## hexagonal TiNb3N4 (P-6m2, #187), C_N (next to 6 Nb), 6.25% C
PBE results
lattice constant a: 2.955 Å
lattice constant c: 11.32 Å
mean distance from the doped site to its 6 nearest neighbours: 2.229 Å
change in volume per atom: 0.323 %

## monoclinic Ti2SrBaO6 (Cm, #8), Ca_Ba, 1 in 4
SCAN results
remark: doubtful: it includes the strain energy of another functional's geometry
substitution energy: 0.24 eV

## rhombohedral Li2SbNbO6 (R-3, #148), (11-20) surface plane, 10.3 Å film
PBEsol results
ionization energy: 7.23 eV

## orthorhombic MgSeO4 (Cmcm, #63), substitutional vanadium impurity at the selenium site, 1 in 6
AM05 results
net spin moment of the cell: 1 μB
largest spin moment on one atom: 0.193 μB

## orthorhombic MnCoSrBaO5 (Pmmm, #47)
WC results
net magnetic moment: 0.64 μB/atom

## orthorhombic MoTiSi (Ima2, #46), Ge_Si, 1 in 8
PBE results
substitution energy: 0.75 eV

## W2S3Se (Cm)
PBE+D3(BJ) results
lattice constant a: 12.43 Å
lattice constant b: 3.189 Å
lattice constant c: 11.03 Å
density: 8.334 g/cm³
mean distance to the nearest neighbour: 2.425 Å
β of the conventional cell: 98.30 °

## In2AlNP2 (P3m1), (11-20) surface, 5.8 Å film
MACE-MPA-0 (machine-learned potential) results
surface energy: 0.69 J/m2

## InTe (Fm-3m), neutral In-on-Te antisite, 32-atom cell, In-rich
r2SCAN results
formation energy: -0.06 eV

## MoSTe (Cm), sheet, 1 layer
HSE06@PBE results
remark: doubtful
ionization energy: 5.55 eV

## NiO (R-3m), Cl substituting for O, 1 in 14
PBEsol results
lattice constant a: 2.959 Å
lattice constant c: 7.182 Å
mean distance from the doped site to its 6 nearest neighbours: 2.242 Å
change in volume per atom: 3.828 %

## W2MoSi6 (Fmmm), neutral W vacancy, 27-atom cell, from the pure elements
PBEsol results
remark: doubtful: it includes the strain energy of another functional's geometry
formation energy: 3.57 eV

## tetragonal Pb3S2Se (I4/mmm, #139), P_S, 1 in 10
PBEsol results
substitution energy: 1.77 eV

## monoclinic NaSb (P2_1/c, #14), (001) surface plane, 5.6 Å film
PBE results
mean distance to the nearest neighbour: 3.041 Å
distance between the film's outermost nuclei: 3.996 Å
shortest distance between two atoms: 2.905 Å

## rhombohedral Ti2CN (R-3m, #166), V_C[0], 32-atom cell, from the pure elements
LDA results
formation energy: 0.98 eV

## wurtzite InN (P63mc), (10-10) surface, 12.3 Å film
PBE results
electron affinity: 4.67 eV
measured: InN (P63mc): electron affinity = 5.7 eV